DFT results

| crystal | symmetry | method | remark | result |
|---|---|---|---|---|
| PaLi2NaS4 | P2/m | r²SCAN shifted to the HSE06 gap | - | n (λ = 589 nm, E at 46° to c) 2.32; index of refraction along b at a wavelength of 589 nm 2.52; n(589 nm) at 28° from the a axis 2.63 |
| Rh2Y6C | P21/c | r2SCAN | - | G 26.7 GPa; Young's modulus 70.5 GPa; Poisson's ratio σ 0.32; ρ 5.70 g/cm³; bulk modulus B 64.0 GPa; universal anisotropy factor AU 0.30 |
| ordered BaPd2Sb1.5P0.5 | P-4m2 | r2SCAN | - | Sb 5p orbital occupancy per atom 3.7; DOS-weighted average of E − EF over occupied Sb 5p states -3.00 eV; P 3p orbital occupancy per atom 3.8; DOS-weighted average of E − EF over occupied P 3p states -3.10 eV |
| ordered Ba0.5Sr1.5NpN3 | C2/m | r2SCAN | - | effective mass of electrons at an angle of 2° to the normal of the ab plane 0.56 mₑ; electron effective mass along [010] 0.61 mₑ; effective electron mass at 2° to the a direction 1.4 mₑ |
| CrSe3O9 | Cc | HSE06 | - | calculated energy gap 1.69 eV |
| brownmillerite-type GaMnSr2O5 | - | r²SCAN+U | - | electron effective mass along [010] 0.38 mₑ; electron effective mass along the c axis 0.42 mₑ |
| perovskite NiCaH3 | - | r2SCAN | - | unscreened Drude plasma frequency ħω_p 5.34 eV; energy of the lowest-lying plasmon 1.98 eV; width of the transparent region above the plasmon frequency 0.10 eV; plasmonic figure of merit −ε′/ε″ at 633 nm 0.40; absorptance averaged over the solar spectrum in the opaque limit 38 %; visible light transmittance of a 10 nm film 77 % |
| USnS4 | C2/m | r²SCAN+rVV10 | - | in-plane electron effective mass 2.9 mₑ; m*_DOS (electrons) 9.4 mₑ; Nc at room temperature 7.2e+20 per cm³; CB1–CB2 separation 0.00 eV; mh 1.7 mₑ; effective hole mass in the layer plane 1.2 mₑ |
| VPuInCl6 | P-31c | r²SCAN+U | - | zz component of the In electric-field-gradient tensor in its principal axis system -1.47 ×10²¹ V/m²; asymmetry parameter η of the In EFG tensor 0.25; magnitude of the In quadrupole coupling constant 27.5 MHz; position of the highest-frequency peak in the indium NQR spectrum 4.56 MHz; zz component of the V electric-field-gradient tensor in its principal axis system -0.172 ×10²¹ V/m²; asymmetry parameter η of the V EFG tensor 0.70 |
| YLa2Sb3 | P-3m1 | r²SCAN+rVV10 | metallic, and in good metals electrons carry most of the heat | bulk/shear modulus ratio 1.70; longitudinal elastic wave velocity (vl) 4.17 km/s; transverse sound velocity 2.39 km/s; mean acoustic wave velocity 2.66 km/s; Debye temp. 247 K; theoretical minimum κL 0.48 W/m·K |
| Pt4Ca3Ge4 | Immm | r2SCAN | - | CIELAB lightness L* 77; a* coordinate in CIELAB color space -2; CIE 1976 b* coordinate 4; chroma (C*ab) 4 |
| Ru6CaAs4 | P-6m2 | r2SCAN | metallic, and in good metals electrons carry most of the heat | bulk/shear modulus ratio 2.15; longitudinal elastic wave velocity (vl) 5.98 km/s; transverse sound velocity 3.20 km/s; mean acoustic wave velocity 3.58 km/s; Debye temp. 429 K; theoretical minimum κL 1.1 W/m·K |
| PtPdTc6 | P-6m2 | r2SCAN | - | DOS at EF with SOC 0.38 per eV per atom |
| SnNiZr4 | P4/mcc | r2SCAN | - | distance between the nearest zirconium and nickel atoms 2.75 Å; first-neighbor distance r(Sn–Sn) 2.80 Å |
| Ga4Co3Mg2 | Fmmm | r2SCAN | - | electronic DOS at the Fermi energy 0.34 per eV per atom |
| BaMgAg2Ga | Imm2 | r2SCAN | - | formation energy -0.25 eV per atom |